Crystal	System	Theory	Remark	Log10 of an upper bound on the high-pressure rate constant in s⁻¹ (200 °C)	Log10 of an upper bound on the high-pressure rate constant in s⁻¹ (300 °C)	Log10 of an upper bound on the high-pressure rate constant in s⁻¹ (400 °C)
gas-phase reaction AlMe2(OSiH3) → AlMe2 + OSiH3	-	a collision-limit estimate on CCSD(T)//PBE0-D3(BJ)	not checked against measurements	-46.9	-35.6	-27.7
gas-phase reaction Sn(CF3)Cl3 → Sn(CF3)Cl2 + Cl	-	a collision-limit estimate on r2SCAN-D4//PBE0-D3(BJ)	not checked against measurements	-20.5	-13.8	-9.2
gas-phase reaction NbCl5(NHMe2) → NbCl5 + HNMe2	-	a collision-limit estimate on r2SCAN-D4//PBE0-D3(BJ)	not checked against measurements	6.7	8.7	10.2
the gas-phase reaction NbOBr3 → NbOBr2 + Br	-	a collision-limit estimate on ωB97M(2)//PBE0-D3(BJ)	not checked against measurements	-23.3	-16.2	-11.2
gas-phase reaction BBr3(py) → BBr3 + pyridine	py: pyridine	a collision-limit estimate on PBE0-D3(BJ)	not checked against measurements	4.8	7.3	9.0
gas-phase reaction AlH2Ph → AlH2 + Ph	-	a collision-limit estimate on ωB97M(2)//PBE0-D3(BJ)	not checked against measurements	-25.5	-17.8	-12.5
the gas-phase reaction [La(SiMe3)3]2 → 2 La(SiMe3)3	-	a collision-limit estimate on ωB97M-V//PBE0-D3(BJ)	not checked against measurements	-14.1	-7.6	-3.1
gas-phase reaction IrCp(vtms)(CO) → IrCp(vtms) + CO	vtms: vinyltrimethylsilane	a collision-limit estimate on PBE0-D3(BJ)	not checked against measurements	-7.8	-3.3	-0.2
gas-phase reaction AlCl2(NSi2H6) → AlCl2 + NSi2H6	NSi2H6: disilylamido	a collision-limit estimate on PBE0-D3(BJ)	not checked against measurements	-29.5	-21.0	-15.0
gas-phase reaction ZrCl3Br → ZrCl2Br + Cl	-	a collision-limit estimate on CCSD(T)//PBE0-D3(BJ)	not checked against measurements	-34.5	-25.5	-19.2
the gas-phase reaction RhCl(CO)2 → RhCl(CO) + CO	-	a collision-limit estimate on ωB97M(2)//PBE0-D3(BJ)	not checked against measurements; spin-orbit coupling is treated only roughly	-5.5	-1.6	1.2
gas-phase reaction Sn(NEt2)4 → Sn(NEt2)3 + NEt2	-	a collision-limit estimate on ωB97M(2)//PBE0-D3(BJ)	not checked against measurements	-5.7	-1.0	2.3
gas-phase reaction Zr(NMe2)3(OAc) → Zr(NMe2)3 + OAc	-	a collision-limit estimate on PBE0-D3(BJ)	not checked against measurements; the functionals disagree widely	-37.7	-27.7	-20.7
gas-phase reaction GaBr3(thf) → GaBr3 + THF	thf: tetrahydrofuran	a collision-limit estimate on ωB97M-V//PBE0-D3(BJ)	not checked against measurements	6.3	8.4	9.9
gas-phase reaction Ni(CO)3(OH2) → Ni(CO)3 + H2O	-	a collision-limit estimate on ωB97M-V//PBE0-D3(BJ)	not checked against measurements; at the collision or kT/h limit	13.0	13.1	13.1
gas-phase reaction ReO3I → ReO3 + I	-	a collision-limit estimate on PBE0-D3(BJ)	not checked against measurements	-14.4	-9.0	-5.2
gas-phase reaction HfMeCl3 → HfMeCl2 + Cl	-	a collision-limit estimate on CCSD(T)//PBE0-D3(BJ)	not checked against measurements	-39.8	-29.8	-22.8
gas-phase reaction SiF2Cl2 → SiF2Cl + Cl	-	a collision-limit estimate on ωB97M(2)//PBE0-D3(BJ)	not checked against measurements	-35.5	-26.3	-19.8
gas-phase reaction BMe2(NC4H8) → BMe2 + NC4H8	NC4H8: pyrrolidino	a collision-limit estimate on r2SCAN-D4//PBE0-D3(BJ)	not checked against measurements	-32.4	-23.2	-16.7
the gas-phase reaction Hf(NMe2)3(NEt2) → Hf(NMe2)3 + NEt2	-	a collision-limit estimate on PBE0-D3(BJ)	not checked against measurements	-21.2	-14.0	-9.0
gas-phase reaction ZnH(iPr) → ZnH + iPr	-	a collision-limit estimate on PBE0-D3(BJ)	not checked against measurements	-8.6	-4.0	-0.7
gas-phase reaction Ge(dmamp)2 → Ge(dmamp) + dmamp	dmamp: 1-dimethylamino-2-methyl-2-propoxo	a collision-limit estimate on ωB97M-V//PBE0-D3(BJ)	not checked against measurements	-22.9	-15.1	-9.6
gas-phase reaction ScCl2(NCO) → ScCl2 + NCO	-	a collision-limit estimate on ωB97M(2)//PBE0-D3(BJ)	not checked against measurements	-37.4	-27.7	-20.9
gas-phase reaction MoCl2(NH2)3 → MoCl(NH2)3 + Cl	-	a collision-limit estimate on r2SCAN-D4//PBE0-D3(BJ)	not checked against measurements; a ground state's spin is unsure	-20.2	-13.5	-8.8